Computed values

Crystal	Space group	System	Theory	Remark	Result
TiSi2C3	P3m1	-	DFT (r2SCAN)	doubtful	hole mass (harmonic mean over directions) 0.712 m_e
ZrSe2	R-3m	sheet, 1 layer	rVV10	-	hole mass (harmonic mean over directions) 0.182 m_e
La2MgSiO6	I4/m	-	rMS-RPBEl	-	hole mass (harmonic mean over directions) 1.447 m_e
ordered MgTe0.25S0.75	Cm	-	LAK	doubtful	hole mass (harmonic mean over directions) 0.641 m_e
TlCsTe	P3m1	-	DFT (r2SCAN)	-	hole mass (harmonic mean over directions) 1.198 m_e
ordered W0.5Mo0.5S1.5Se0.5	P2/m	-	LAK	-	hole mass (harmonic mean over directions) 0.807 m_e
LiNaTe	P4/nmm	-	WC	-	hole mass (harmonic mean over directions) 0.465 m_e
RaGa2Br6	R3	-	r2SCAN+D3(BJ)	doubtful	hole mass (harmonic mean over directions) 2.350 m_e
Zn3Cd2MgO6	P31m	-	DFT (r2SCAN)	-	hole mass (harmonic mean over directions) 0.610 m_e
Bi3ScO6	P2_1/c	-	DFT (LDA)	-	hole mass (harmonic mean over directions) 0.938 m_e
Al2B4N5P	R3	-	TASK	-	hole mass (harmonic mean over directions) 1.277 m_e
SnHf2S6	P-31m	sheet, 3 monolayers	optB88-vdW	-	hole mass (harmonic mean over directions) 0.325 m_e
Ga2TeSe	Pnma	sheet, 1 layer	r2SCAN+rVV10	-	hole mass (harmonic mean over directions) 2.755 m_e
NbTl2CsTeSe3	Cm	-	DFT (PBEsol)	-	hole mass (harmonic mean over directions) 0.408 m_e; energy of mixing from CsTl2NbTe4 and CsTl2NbSe4 in the I-42m structure -6.127 meV/atom
AlAsS4	I-4	-	DFT (r2SCAN)	doubtful	hole mass (harmonic mean over directions) 1.316 m_e
AgLi5I6	P31m	-	DFT (PBEsol)	-	hole mass (harmonic mean over directions) 0.987 m_e; shear modulus (Hill average) 4.80 GPa; Young's modulus (Hill average) 13.20 GPa; highest zone-centre vibration of the computed cell 311.1 cm⁻¹; energy of mixing from AgI and LiI in the P63mc structure 0.743 meV/atom; Poisson's ratio (Hill average) 0.375
Ga3AlInBP6	Cm	-	r2SCAN-L	-	hole mass (harmonic mean over directions) 0.268 m_e
tribarium silicate (Ba3SiO5)	P-43m	-	DFT (r2SCAN)	doubtful	hole mass (harmonic mean over directions) 1.034 m_e
TiCs2F4Cl2	C2/m	-	DFT (PBEsol)	doubtful	hole mass (harmonic mean over directions) 3.841 m_e
CuLaBaS3	P2_1/m	-	DFT (PBEsol)	doubtful	hole mass (harmonic mean over directions) 1.472 m_e
silver metaborate (AgBO2)	I-42d	-	DFT (LDA)	doubtful	hole mass (harmonic mean over directions) 2.313 m_e
Al8Ru3FeTi4	P-43m	-	AM05	-	hole mass (harmonic mean over directions) 0.932 m_e; energy of mixing from TiRuAl2 and TiFeAl2 in the F-43m structure 1.793 meV/atom
TiSn3S8	P2/m	sheet, 1 layer	DFT (r2SCAN)	-	hole mass (harmonic mean over directions) 0.334 m_e
InBi2O4F	C2/m	-	r2SCAN+D3(BJ)	-	hole mass (harmonic mean over directions) 1.390 m_e